DFT results

r2SCAN+rVV10 predicts that Si2Cl6 adsorbed on bare Rh(111) (coverage 1.01 per nm², intact) (remark: at best metastable, as a reacted form is lower in r2SCAN+rVV10) has a net Bader charge on the adsorbate of -0.10 e and a work function change on adsorption of -0.69 eV.

rev-vdW-DF2 gives SiH2I on the Ni/Si-terminated (111) surface of NiSi a net Bader charge on the adsorbate of -0.07 e, a work function change on adsorption (one adsorbate per 1.16 nm²) of 0.00 eV and a highest harmonic wavenumber of the adsorbate of 2154 cm-1.

rev-vdW-DF2 predicts that Ni(111) with adsorbed CHC(CH)OH has a net Bader charge on the adsorbate of -0.64 e, a work function change on adsorption (one adsorbate per 0.85 nm²) of -0.67 eV and a highest harmonic wavenumber of the adsorbate of 3622 cm-1.

rev-vdW-DF2 predicts that SiOH adsorbed on Mo/Si-terminated tetragonal MoSi2(110) has a net Bader charge on the adsorbate of -0.22 e, a work function change on adsorption (one adsorbate per 1.25 nm²) of 0.00 eV and a highest harmonic wavenumber of the adsorbate of 3698 cm-1.